Computed values

- pristine GaN(10$\bar{1}$0), Ge atom (in GeH3; bonded to 3 H, and to N of the surface) of reacted GeH4 (split into GeH3 (on N) and H (on Ga)), coverage = 1.01/nm2: r2SCAN ΔSCF on r2SCAN+rVV10 geometries (remark: not checked against measurements; a 3p hole stands in for the 3d one; other products may be lower) Ge 3d5/2 core-level shift with respect to Ge bound to 4 H atoms in gaseous GeH$_{4}$ -0.82 eV, initial-state contribution to the Ge 3d5/2 core-level shift relative to Ge bonded to 4 H in gas-phase GeH$_{4}$ 1.28 eV, Ge 3d5/2 final-state shift (screening part only) vs. Ge bonded to 4 H in GeH$_{4}$(g) -2.10 eV